When a (001)-oriented film of Ti$_3$In (thickness ≈ 10 Å, indexed as {10-10} in the underlying hexagonal cell) is calculated with r²SCAN, the electronic density of states near the Fermi level (within about 0.2 eV) is 0.989 states/eV per atom. We ran r²SCAN on a TiCoNiZn(110) slab (F-43m, #216) (8.1 Å thick) and found that its electronic density of states near the Fermi level (within about 0.2 eV) is 0.669 states/eV per atom. We ran WC on Nb$_3$Au (P4/mmm, #123) and found that its electronic density of states near the Fermi level (within about 0.2 eV) is 0.966 states/eV per atom and its ⟨v$_F$⟩ is 3.634 10⁵ m/s. We ran r²SCAN on an ordered CoGa$_{0.2}$Al$_{0.8}$(110) slab (P4/mmm, #123) (6.0 Å thick) and found that its electronic density of states near the Fermi level (within about 0.2 eV) is 0.732 states/eV per atom.